{"formula": "OH-terminated α-cristobalite SiO2(101) bearing 4.9 single Si–OH groups per square nanometer", "case": "N atom (in C6H19HfInN3O2; bonded to 2 C, Hf and In) of the adsorbed product of the step In-O-H* + Hf(NMe2)4 → In-O-Hf(NMe2)3* + HNMe2 (earlier: InMe3 binds at O-H and loses Me as CH4, then H2O replaces the grafted group's Me with OH, releasing CH4 (twice)), surface coverage 0.61 nm⁻²", "xc": "r2SCAN ΔSCF on r2SCAN+rVV10 geometries", "remark": "not checked against measurements; the product may have lower forms", "core-level N 1s binding-energy shift (relative to N bonded to 2 C and Hf in gaseous Hf(NMe2)4) [eV]": 1.47, "initial-state part of the N 1s shift (relative to N bonded to 2 C and Hf in gaseous Hf(NMe2)4) [eV]": 2.19, "final-state (screening) part of the N 1s shift (relative to N bonded to 2 C and Hf in gaseous Hf(NMe2)4) [eV]": -0.72}
{"formula": "pristine Mo(110)", "case": "N atom (bonded to 2 C and Ti, and to Mo of the surface; one of 3 alike) of intact adsorbed Ti(NMe2)4, surface coverage 0.89 nm⁻²", "xc": "PBEsol ΔSCF on r2SCAN+rVV10 geometries", "remark": "not checked against measurements", "core-level N 1s binding-energy shift (relative to N bonded to 2 C and Ti in gaseous Ti(NMe2)4, after adding the adsorbate-free surface's work function) [eV]": 0.53}
{"formula": "bare amorphous InGaZnO4 substrate", "case": "N atom (bonded to 2 C and Hf, and to Zn of the surface) of intact adsorbed HfCp(NMe2)3, surface coverage 0.86 nm⁻²", "xc": "HSE06 ΔSCF on r2SCAN+rVV10 geometries", "remark": "not checked against measurements; one small patch, and a learned potential made the glass", "core-level N 1s binding-energy shift (relative to N bonded to 2 C and Hf in gaseous HfCp(NMe2)3) [eV]": 1.39}
{"formula": "pristine monoclinic HfO2(-111)", "case": "N atom (bonded to 2 H and N, and to Hf of the surface) of intact adsorbed N2H4, surface coverage 0.76 nm⁻²", "xc": "HSE06 ΔSCF on r2SCAN+rVV10 geometries", "remark": "not checked against measurements", "core-level N 1s binding-energy shift (relative to N bonded to 2 H and N in gaseous N2H4) [eV]": 1.17}
{"formula": "gallium(III) nitride (GaN)", "case": "Mg incorporated on the Ga sublattice next to a N vacancy defect, charge 0, atom: N with 3 Ga at 1.91 to 1.93 Å and 1 Mg at 2.00 Å, 2.0 Å from the defect", "xc": "r2SCAN ΔSCF", "remark": "such values missed their lab check", "core-level N 1s binding-energy shift (relative to the perfect crystal) [eV]": -0.60, "initial-state part of the N 1s shift (relative to the perfect crystal) [eV]": -0.69, "final-state (screening) part of the N 1s shift (relative to the perfect crystal) [eV]": 0.09}
{"formula": "wurtzite AlN", "sg": "P63mc", "case": "Sc on Al's site, charge 0, atom: N with 4 Al at 1.91 to 1.93 Å, 3.0 Å from the defect", "xc": "HSE06 ΔSCF on r2SCAN geometries", "remark": "such values missed their lab check", "core-level N 1s binding-energy shift (relative to the perfect crystal) [eV]": 0.20}
{"formula": "bare Rh(111)", "case": "N atom (bonded to 2 C and Hf, and to Rh of the surface; one of 3 alike) of intact adsorbed Hf(NMe2)4, coverage 1.01 per nm²", "xc": "r2SCAN ΔSCF on r2SCAN+rVV10 geometries", "remark": "not checked against measurements", "core-level N 1s binding-energy shift (relative to N bonded to 2 C and Hf in gaseous Hf(NMe2)4, after adding the adsorbate-free surface's work function) [eV]": 0.73, "initial-state part of the N 1s shift (relative to N bonded to 2 C and Hf in gaseous Hf(NMe2)4, after adding the adsorbate-free surface's work function) [eV]": 3.10, "final-state (screening) part of the N 1s shift (relative to N bonded to 2 C and Hf in gaseous Hf(NMe2)4, after adding the adsorbate-free surface's work function) [eV]": -2.37}
{"formula": "bare α-Al2O3 (0001) substrate", "case": "N atom (bonded to 2 H and N, and to Al of the surface) of intact adsorbed N2H4, surface coverage 0.73 nm⁻²", "xc": "PBEsol ΔSCF on r2SCAN+rVV10 geometries", "remark": "not checked against measurements", "core-level N 1s binding-energy shift (relative to N bonded to 2 H and N in gaseous N2H4) [eV]": 1.18}
{"formula": "Al0.25Ga0.75N grown pseudomorphically on GaN(0001)", "case": "N atom (bonded to 1 H at 1.00 Å and 3 Ga at 1.95 Å; bonded to the added H; 6.4 Å into the GaN from the interface at the N face (000-1) of GaN) at interstitial H (charge +1; 5.4 Å into the GaN from the interface at the N face (000-1) of GaN) in a stack", "xc": "r2SCAN ΔSCF on HSE06 geometries", "remark": "atoms' shifts narrowly missed their lab check; one small model of the interface; the alloy is an ordered stand-in", "core-level N 1s binding-energy shift (relative to the same atom without the defect) [eV]": 1.25}
{"formula": "bare RuAl(110)", "case": "N atom (bonded to 2 C and Zr, and to Ru of the surface; one of 2 alike) of intact adsorbed Zr(NMe2)4, coverage 1.00 per nm²", "xc": "PBEsol ΔSCF on r2SCAN+rVV10 geometries", "remark": "not checked against measurements", "core-level N 1s binding-energy shift (relative to N bonded to 2 C and Zr in gaseous Zr(NMe2)4, after adding the adsorbate-free surface's work function) [eV]": 0.44}
{"formula": "sinoite (disilicon dinitride oxide)", "case": "F incorporated on the O sublattice next to a H interstitial, charge -2, atom: N with 3 Si at 1.69 to 1.90 Å, 2.4 Å from the defect", "xc": "PBEsol ΔSCF on r2SCAN geometries", "remark": "such values missed their lab check", "core-level N 1s binding-energy shift (relative to the perfect crystal) [eV]": -2.26}
{"formula": "beta-Si3N4", "sg": "P63/m", "case": "Si on N's site next to interstitial O, charge -1, on the N site with 3 Si at 1.73 to 1.74 Å, atom: N with 3 Si at 1.68 to 1.81 Å, 2.5 Å from the defect", "xc": "PBEsol ΔSCF on r2SCAN geometries", "remark": "such values missed their lab check", "core-level N 1s binding-energy shift (relative to the same site in the perfect crystal) [eV]": -1.14, "core-level N 1s binding-energy shift (relative to the mean over N's sites in the perfect crystal) [eV]": -1.04}
{"formula": "zinc(II) oxide (ZnO)", "case": "N incorporated on the O sublattice next to Sn incorporated on the Zn sublattice, charge +1, atom: N with 3 Zn at 1.96 to 1.97 Å and 1 Sn at 1.97 Å, part of the defect", "xc": "PBEsol ΔSCF on r2SCAN geometries", "remark": "such values missed their lab check", "core-level N 1s binding-energy shift (relative to N on O's site at charge -1) [eV]": 1.85}
{"formula": "non-crystalline HfO2 confined between the (001) faces of two TiN electrodes", "case": "N atom (bonded to 5 Ti at 2.12 to 2.23 Å and 1 Hf at 2.16 Å; 2.9 Å from the defect's centre; in the electrode's outer plane) at an N vacancy (in the electrode's outer plane) in a stack", "xc": "LAK ΔSCF on r2SCAN geometries", "remark": "atoms' shifts narrowly missed their lab check; one small model of the interface; the stack has a lower, rebuilt form", "core-level N 1s binding-energy shift (relative to the same atom without the defect) [eV]": 0.21}
{"formula": "Ir(111) slab with a p(2×2) array of O adatoms in threefold fcc positions (¼ monolayer)", "case": "N atom (bonded to 2 H and C, and to Ir of the surface) of intact adsorbed aniline, surface coverage 0.98 nm⁻²", "xc": "RPBE ΔSCF on r2SCAN+rVV10 geometries", "remark": "not checked against measurements; a bond of the surface opens", "core-level N 1s binding-energy shift (relative to N bonded to 2 H and C in gaseous aniline, after adding the adsorbate-free surface's work function) [eV]": 0.60}
{"formula": "clean CoSi2(111) with the surface stacking sequence Si/Co/Si", "case": "N atom (bonded to 2 C, and to Si of the surface) of intact adsorbed pyridine, surface coverage 0.91 nm⁻²", "xc": "RPBE ΔSCF on r2SCAN+rVV10 geometries", "remark": "not checked against measurements", "core-level N 1s binding-energy shift (relative to N bonded to 2 C in gaseous pyridine, after adding the adsorbate-free surface's work function) [eV]": 0.21}
{"formula": "Si(100)-p(2×2) (clean, buckled dimers)", "case": "N atom (bonded to N, and to Si of the surface) of intact adsorbed N2O, surface coverage 0.85 nm⁻²", "xc": "PBEsol ΔSCF on r2SCAN+rVV10 geometries", "remark": "not checked against measurements; at best metastable, as a reacted form is lower; less sure, as electrons probably drifted into a level that the hole pulls down", "core-level N 1s binding-energy shift (relative to N bonded to N in gaseous N2O) [eV]": -5.92}
{"formula": "SiO2 on polar GaN surfaces", "case": "N atom (bonded to 1 Si at 1.89 Å and 3 Ga at 1.92 to 2.06 Å; 3.0 Å from the defect's centre; 0.3 Å into the GaN from the interface at the N face (000-1) of GaN) at interstitial H (charge +1; 2.5 Å into the GaN from the interface at the N face (000-1) of GaN) in a stack", "xc": "PBEsol ΔSCF on HSE06 geometries", "remark": "atoms' shifts narrowly missed their lab check; one small model of the interface", "core-level N 1s binding-energy shift (relative to the same atom without the defect) [eV]": 0.68, "initial-state part of the N 1s shift (relative to the same atom without the defect) [eV]": 0.67, "final-state (screening) part of the N 1s shift (relative to the same atom without the defect) [eV]": 0.01}
{"formula": "Si3N4 on the polar faces of GaN", "case": "N atom (bonded to 1 H at 1.04 Å, 2 Si at 1.78 to 1.89 Å and 1 Ga at 2.20 Å; 1.5 Å into the amorphous Si3N4 from the interface at the Ga face (0001) of GaN) in a stack", "xc": "HSE06 ΔSCF", "remark": "atoms' shifts narrowly missed their lab check; one small model of the interface; includes this model's interface dipole", "core-level N 1s binding-energy shift (relative to the mean line inside the GaN) [eV]": 1.38}
{"formula": "clean NiAl(110) slab", "case": "N atom (bonded to O, and to 2 Ni and Al of the surface) of intact adsorbed NO, surface coverage 1.08 nm⁻²", "xc": "PBEsol ΔSCF on r2SCAN+rVV10 geometries", "remark": "not checked against measurements", "core-level N 1s binding-energy shift (relative to N bonded to 3 H in gaseous NH3, after adding the adsorbate-free surface's work function) [eV]": -1.94}
{"formula": "zinc-blende boron nitride", "case": "N vacancy defect, charge +3, atom: N with 4 B at 1.46 to 1.64 Å, 2.5 Å from the defect", "xc": "PBEsol ΔSCF on r2SCAN geometries", "remark": "such values missed their lab check", "core-level N 1s binding-energy shift (relative to the perfect crystal) [eV]": 2.12}
{"formula": "TaN(100) (cubic, clean, distorted)", "case": "N atom (in H4NSi2; bonded to 2 Si, and to Ta of the surface) of reacted trisilylamine (split into SiH2 (on N and Ta), 3 × H (on Ta) and H4NSi2 (on N and Ta)), surface coverage 0.65 nm⁻²", "xc": "r2SCAN ΔSCF on r2SCAN+rVV10 geometries", "remark": "not checked against measurements; the thin slab distorts; the surface is metastable, as it has a lower form; the slab is probably too thin, so it may be 0.4 eV off; other products may be lower", "core-level N 1s binding-energy shift (relative to N bonded to 3 Si in gaseous SiH3(NSi2H6), after adding the adsorbate-free surface's work function) [eV]": -3.52, "initial-state part of the N 1s shift (relative to N bonded to 3 Si in gaseous SiH3(NSi2H6), after adding the adsorbate-free surface's work function) [eV]": -0.98, "final-state (screening) part of the N 1s shift (relative to N bonded to 3 Si in gaseous SiH3(NSi2H6), after adding the adsorbate-free surface's work function) [eV]": -2.54}
{"formula": "hydroxylated m-ZrO2(-111) slab with 4.5 bridge-bonded OH per nm² of surface", "case": "N atom (in C9H24N3Zr; bonded to 2 C and Zr) of the adsorbed product of the step O-H* + Zr(NEtMe)4 → O-Zr(NEtMe)3* + HNEtMe, surface coverage 0.75 nm⁻²", "xc": "HSE06 ΔSCF on r2SCAN+rVV10 geometries", "remark": "not checked against measurements; the product may have lower forms", "core-level N 1s binding-energy shift (relative to N bonded to 2 C and Zr in gaseous Zr(NEtMe)4) [eV]": -0.56}
{"formula": "clean TiN(100) slab", "case": "N atom (bonded to 2 C and Hf, and to Ti of the surface; N-C 1.46 to 1.47 Å, N-Hf 2.20 Å, N-surface Ti 2.29 Å; one of 2 alike) of intact adsorbed Hf(NMe2)4, surface coverage 0.86 nm⁻²", "xc": "PBEsol ΔSCF on r2SCAN+rVV10 geometries", "remark": "not checked against measurements; the hole is probably overscreened in this small cell", "core-level N 1s binding-energy shift (relative to N bonded to 2 C and Hf in gaseous Hf(NMe2)4, after adding the adsorbate-free surface's work function) [eV]": -1.00}